Simulation summary

According to rev-vdW-DF2, CoBi2Te4 [R-3m] has a calculated density of 8.070 g/cm3, a mean nearest-neighbour distance of 2.888 angstrom, a lattice parameter a of 4.141 angstrom, a c-axis lattice parameter of 41.03 angstrom and an average of the 6 shortest interatomic distances from the Co site of 2.692 angstrom.

According to PBE+D3(BJ), TiS2 [P-3m1] has a calculated density of 3.458 g/cm3, a mean nearest-neighbour distance of 2.408 angstrom, a lattice parameter a of 3.356 angstrom, a c-axis lattice parameter of 5.512 angstrom and a shortest interatomic distance involving Ti of 2.408 angstrom. When it is measured, the density is 3.22 g/cm³ (hexagonal) and a = 3.407, c = 5.695 Å (C6, 298 K, Ti1+xS2, x near 0).